Simulation summary

| crystal | symmetry | system | theory | remark | result |
|---|---|---|---|---|---|
| B6Y | Pm-3m | erbium replacing yttrium (Er_Y), 1 in 4 | DFT-PBEsol | - | ΔE_sub -0.31 eV |
| A15 Cr(001) surface | - | 10.7 Å film | DFT-r2SCAN | doubtful | separation of the closest pair of atoms 2.191 Å |